First-principles data

DFT (PBEsol) predicts that Al4Hf3C6 [R-3m] ((0001) in-plane biaxial strain of +1.5%, no out-of-plane cell relaxation) has a mean nearest-neighbour (NN) spacing of 2.129 angstrom, a minimum first-shell distance around Al of 1.949 angstrom and a d_max from Al to its first coordination shell of 2.183 angstrom.

DFT (PBEsol) gives Ir3Co [Cmmm] (+2.25% biaxial strain in the (001) plane, other dimensions held) a mean nearest-neighbour (NN) spacing of 2.677 angstrom, a minimum first-shell distance around Co of 2.677 angstrom and a d_max from Co to its first coordination shell of 2.714 angstrom.

DFT (PBE) gives CoGa2 [P4/mmm] (constrained to the AgGa2 lattice) a mean nearest-neighbour (NN) spacing of 2.618 angstrom and a mean Co-site bond distance (CN = 12) of 2.752 angstrom.

DFT (PBE) gives a sheet of TaRe2S5Se (+2.4% uniaxial strain in its plane, at right angles to a shortest lattice vector, other dimensions held) a mean nearest-neighbour (NN) spacing of 2.422 angstrom, a thickness between the outermost atoms of 3.229 angstrom, a minimum first-shell distance around Se of 2.540 angstrom and a d_max from Se to its first coordination shell of 2.577 angstrom.

DFT (PBEsol) predicts that Ag3NaS2 [Ibam] (constrained to the Ag3CuS2 lattice) has a mean nearest-neighbour (NN) spacing of 2.288 angstrom and a mean Na-site bond distance (CN = 4) of 2.472 angstrom.

DFT (LDA) predicts that CoNi3Si8 [Pmmm] (+1.12% shear, axes [001] and [100]) has a mean nearest-neighbour (NN) spacing of 2.292 angstrom and a minimum first-shell distance around Si of 2.281 angstrom.

DFT (PBEsol) predicts that AuCu [P4/mmm] (on the lattice of NiCu) has a mean nearest-neighbour (NN) spacing of 2.466 angstrom and a mean Au-site bond distance (CN = 12) of 2.481 angstrom.

DFT (PBEsol) predicts that a sheet of In2SeS (+1.2% biaxial strain in its plane) has a mean nearest-neighbour (NN) spacing of 2.591 angstrom, a thickness between the outermost atoms of 5.197 angstrom, a minimum first-shell distance around In of 2.548 angstrom and a d_max from In to its first coordination shell of 2.778 angstrom.

DFT (PBE) predicts that Li2LaIn [Fm-3m] (on the lattice of Li2LuIn) has a mean nearest-neighbour (NN) spacing of 2.933 angstrom and a mean La-site bond distance (CN = 8) of 2.933 angstrom.

DFT (PBE) gives TiTaNb5Ru7 [Amm2] (+2% uniaxial strain along [100], other dimensions held) a mean nearest-neighbour (NN) spacing of 2.678 angstrom, a minimum first-shell distance around Ru of 2.585 angstrom and a d_max from Ru to its first coordination shell of 3.141 angstrom.

DFT (PBE) gives orthorhombic PtSi [Pnma] (+3% shear, axes [001] and [100]) a mean nearest-neighbour (NN) spacing of 2.433 angstrom, a minimum first-shell distance around Si of 2.410 angstrom and a d_max from Si to its first coordination shell of 2.895 angstrom.

DFT (PBEsol) gives a free-standing 2D crystal of GaSe (uniaxial strain ε_xx = +0.8%, x ∥ shortest lattice vector) a mean nearest-neighbour (NN) spacing of 2.455 angstrom, a thickness between the outermost atoms of 4.800 angstrom, a minimum first-shell distance around Se of 2.468 angstrom, a d_max from Se to its first coordination shell of 2.474 angstrom and an in-plane transverse strain of -0.201 %.

rev-vdW-DF2 gives WSbI [P-6m2] (constrained to the WAsI lattice) a mean nearest-neighbour (NN) spacing of 2.733 angstrom and a mean Sb-site bond distance (CN = 3) of 2.707 angstrom.

DFT (PBE) gives ordered Ga0.5Al0.5N [Pmn21] (uniaxial strain ∥ [100]: +2.4%, transverse dimensions constant) a mean nearest-neighbour (NN) spacing of 1.929 angstrom, a minimum first-shell distance around Al of 1.906 angstrom and a d_max from Al to its first coordination shell of 1.936 angstrom.

DFT (r2SCAN) gives Sc3Ru2 [P63/m] (on the lattice of Lu3Ru2) a mean nearest-neighbour (NN) spacing of 2.753 angstrom and a mean Sc-site bond distance (CN = 13) of 3.259 angstrom.

DFT (PBEsol) predicts that ordered NiSi0.75Ge0.25 [Pm] ((010) in-plane biaxial strain of -3.6%, no out-of-plane cell relaxation) has a mean nearest-neighbour (NN) spacing of 2.240 angstrom, a minimum first-shell distance around Ge of 2.281 angstrom and a d_max from Ge to its first coordination shell of 2.652 angstrom.

DFT (PBEsol) gives Li4AlTaO6 [Amm2] ((100) in-plane biaxial strain of +3%, no out-of-plane cell relaxation) a mean nearest-neighbour (NN) spacing of 1.891 angstrom, a minimum first-shell distance around Li of 1.991 angstrom and a d_max from Li to its first coordination shell of 2.210 angstrom.

DFT (PBE) predicts that Si4C3Ge [Cm] (+2.4% shear, axes [100] and [010]) has a mean nearest-neighbour (NN) spacing of 1.969 angstrom, a minimum first-shell distance around Ge of 2.247 angstrom and a d_max from Ge to its first coordination shell of 2.264 angstrom.

DFT (PBEsol) gives BaSrTi2O6 [Pm] (+1.6% biaxial strain in the (100) plane, other dimensions held) a mean nearest-neighbour (NN) spacing of 2.065 angstrom, a minimum first-shell distance around Ti of 1.829 angstrom and a d_max from Ti to its first coordination shell of 2.247 angstrom.

DFT (PBEsol) predicts that ordered ZnS0.8Te0.2 [I-4m2] ((001) in-plane biaxial strain of +1.5%, no out-of-plane cell relaxation) has a mean nearest-neighbour (NN) spacing of 2.387 angstrom, a minimum first-shell distance around Te of 2.588 angstrom and a d_max from Te to its first coordination shell of 2.588 angstrom.

DFT (PBEsol) predicts that rocksalt PbSe ((111) in-plane biaxial strain of +1%, no out-of-plane cell relaxation) has a mean nearest-neighbour (NN) spacing of 3.072 angstrom, a minimum first-shell distance around Se of 3.072 angstrom and a d_max from Se to its first coordination shell of 3.072 angstrom.

DFT (PBEsol) predicts that SrLaGaO4 [I4mm] ((110) in-plane biaxial strain of +1.5%, no out-of-plane cell relaxation) has a mean nearest-neighbour (NN) spacing of 2.129 angstrom, a minimum first-shell distance around O of 1.942 angstrom and a d_max from O to its first coordination shell of 2.438 angstrom.

DFT (PBEsol) gives ordered Nb0.5Ta0.5 [R-3m] (constrained to the NbMo lattice) a mean nearest-neighbour (NN) spacing of 2.709 angstrom and a mean Ta-site bond distance (CN = 6) of 2.709 angstrom.

DFT (PBEsol) gives a free-standing 2D crystal of ordered Hf0.5Zr0.5Se2 (biaxial in-plane strain ε = +1%) a mean nearest-neighbour (NN) spacing of 2.665 angstrom, a thickness between the outermost atoms of 3.121 angstrom, a minimum first-shell distance around Se of 2.659 angstrom and a d_max from Se to its first coordination shell of 2.685 angstrom.

DFT (PBEsol) gives ordered Cd0.5Zn0.5S [P3m1] (constrained to the CdZnSe2 lattice) a mean nearest-neighbour (NN) spacing of 2.479 angstrom and a mean S-site bond distance (CN = 4) of 2.537 angstrom.

DFT (LDA) gives Fe4Ni [Fmmm] ((001) in-plane biaxial strain of -1.5%, no out-of-plane cell relaxation) a mean nearest-neighbour (NN) spacing of 2.342 angstrom, a minimum first-shell distance around Ni of 2.342 angstrom and a d_max from Ni to its first coordination shell of 2.362 angstrom.

DFT (PBE) gives La2O3 [P-3m1] (on the lattice of Y2O3) a mean nearest-neighbour (NN) spacing of 2.297 angstrom and a mean La-site bond distance (CN = 7) of 2.387 angstrom.

DFT (PBEsol) gives TiNbRh4Al2 [Pmm2] (on the lattice of TiNbCo4Al2) a mean nearest-neighbour (NN) spacing of 2.484 angstrom and a mean Rh-site bond distance (CN = 12) of 2.608 angstrom.

DFT (PBE) predicts that a free-standing 2D crystal of Bi2P2SeS3Te2 has a mean nearest-neighbour (NN) spacing of 2.525 angstrom, a thickness between the outermost atoms of 6.861 angstrom, a lattice parameter a of 3.933 angstrom, a cell length b of 7.101 angstrom and a mean P-site bond distance (CN = 3) of 2.400 angstrom.

DFT (PBE) gives ordered Sc0.5Ga0.5N [P-3m1] (constrained to the ScAlN2 lattice) a mean nearest-neighbour (NN) spacing of 2.147 angstrom and a mean Ga-site bond distance (CN = 6) of 2.125 angstrom.

DFT (PBE) gives AlI3O9 [P63] (on the lattice of GaI3O9) a mean nearest-neighbour (NN) spacing of 1.841 angstrom and a mean Al-site bond distance (CN = 6) of 1.939 angstrom.

DFT (PBE) predicts that a free-standing 2D crystal of WVSe3Te (constrained to the WMoSe3Te lattice) has a mean nearest-neighbour (NN) spacing of 2.553 angstrom, a thickness between the outermost atoms of 3.496 angstrom and a mean V-site bond distance (CN = 6) of 2.550 angstrom.